Simulation summary

W2Os4GaSn (P4/mmm) / RPA@r2SCAN (remark: doubtful: it includes the strain energy of another functional's geometry) / mixing energy relative to WOs2Ga and WOs2Sn in the P4/mmm structure: 14.81 meV per atom
tetragonal W4Os8GaSn3 (I4/mmm) / PET-OMAD-S (machine-learned potential) (remark: doubtful: the cell and its end members may not have kept one structure) / mixing energy relative to WOs2Ga and WOs2Sn in the P4/mmm structure: 8.998 meV per atom